MgAgNiAl (space group F-43m) by DFT-r2SCAN -> volume 14.7 Å³ per atom